DFT results

- copper scandium oxide Cu<sub>2</sub>Sc<sub>2</sub>O<sub>5</sub> [Pna2<sub>1</sub>]: DFT (r2SCAN) (remark: without LO-TO splitting) highest zone-center phonon frequency 664 cm⁻¹
- AsO<sub>4</sub>V [P2<sub>1</sub>/c]: DFT (r2SCAN) (remark: without LO-TO splitting) highest zone-center phonon frequency 934 cm⁻¹
- calcium tin phosphide Ca<sub>5</sub>Sn<sub>2</sub>P<sub>6</sub> [Pbam]: DFT (r2SCAN) (remark: without LO-TO splitting) highest zone-center phonon frequency 354 cm⁻¹
- F<sub>2</sub>Fe<sub>3</sub>O<sub>2</sub> [Pmma]: r2SCAN+U (remark: has imaginary modes; without LO-TO splitting) highest zone-center phonon frequency 626 cm⁻¹
- intermetallic Sc<sub>2</sub>Ni [Fd-3m]: DFT (r2SCAN) (remark: without LO-TO splitting) highest zone-center phonon frequency 272 cm⁻¹
- cubic lead magnesium tungstate: DFT (r2SCAN) (remark: has imaginary modes; without LO-TO splitting) highest zone-center phonon frequency 849 cm⁻¹
- CGeV<sub>2</sub> MAX phase: DFT (r2SCAN) (remark: without LO-TO splitting) highest zone-center phonon frequency 665 cm⁻¹
- C9H20Br5N [I-4]: r2SCAN+rVV10 (remark: without LO-TO splitting) highest zone-center phonon frequency 3139 cm⁻¹